Calculated properties

Compound	Symmetry	Method	Result
La6Sb3Te2Se	C2/m, #12	r²SCAN+rVV10	Drude plasma frequency 3.43 eV; root mean square (RMS) electron velocity on the Fermi surface 5.97 ×10⁵ m/s; ρ_0λ product 26.1 ×10⁻¹⁶ Ω m²; minimum plasma frequency 3.22 eV; plasma frequency along the direction where it is highest 3.75 eV; figure of merit ρλ along the optimal transport axis 22.9 ×10⁻¹⁶ Ω m²
PtMg2Si	P6_3/mmc, #194	DFT-r2SCAN	partial DOS of Pt 5d states at E_F per eV and Pt atom 0.13; partial DOS of Si 3p states at E_F per eV and Si atom 0.36
FeSr2O3Cl	P4/nmm, #129	r²SCAN+U	m_e* (DOS) 18 m_0; effective DOS N_c (T = 300 K) 1.9e+21 cm^-3; energy separation to the next conduction band of the same spin 0.00 eV; hole effective mass 1.2 m_0; m_h* (DOS) 4.1 m_0; valence band effective density of states N_v at 300 K 2.1e+20 cm^-3
Ga2AuCa5	I4/mcm, #140	DFT-r2SCAN	density of electronic states at ε_F 0.68 per eV per atom